DFT results

bimolecular gas-phase exchange RuOF4 + SiH2Cl2 → RuH(O)F3 + SiHCl2F
functional: r²SCAN-D4//ωB97X-D3(BJ)
remark: not checked against measurements; a species has a lower, rearranged form
reaction enthalpy at 298 K: -157.9 kJ/mol

the gas-phase oxidative addition Pt(CH3)2(cod) + H2S → PtH(CH3)2(cod)(SH), cod: 1,5-cyclooctadiene
functional: r²SCAN-D4//ωB97X-D3(BJ)
remark: the same calculation in ωB97M-V missed its lab check on transition metals' reaction enthalpies; the path may end in a higher isomer of the product
reaction enthalpy at 298 K: 21.2 kJ/mol